Computed values

ordered In0.6Ga0.4As0.6P0.2Sb0.2 in Cm, #8 by SevenNet-l3i5+D3(BJ) (machine-learned potential) -> cell volume per atom 26.8 A^3/atom
ZrMo2 Laves phase by DFT-LDA -> electronic DOS in a window of about ±0.4 eV centered on the Fermi energy 0.655 states/eV per atom
(10-11)-oriented Co2Ag surface in P-3m1, #164, film thickness 8.9 Å by EAM (force field) -> E_surf 1.28 J/m^2
(100)-oriented CuIrS2 surface in C2/m, #12, film thickness 17.5 Å by HSE -> calculated lowest direct bandgap 1.694 eV
barium dysprosium niobate in Fm-3m, #225, substitutional chlorine on the oxygen site, Cl doping level: 8.33% by GGA-PBEsol -> electronic DOS in a window of about ±0.4 eV centered on the Fermi energy 0.613 states/eV per atom, spin polarization near the Fermi level -81.82 %, net spin magnetisation per cell 9.035 μ_B, highest spin magnetic moment among all atomic sites 4.630 μ_B
ordered Cs0.5Rb0.5CdP in P-3m1, #164, neutral cesium on the rubidium site, 24-site supercell by r²SCAN -> calculated largest gap near EF 0.688 eV, calculated highest occupied to lowest unoccupied eigenvalue gap 0.688 eV
V2Sn3Se10 in C2/m, #12, two-dimensional structure, 1 layer thick by r²SCAN+D3(BJ) -> E_f -0.45 eV/atom
Cd2Hg4STe5 in P3m1, #156 by r²SCAN -> unit cell dimension a 4.577 angstrom, lattice constant c 22.37 angstrom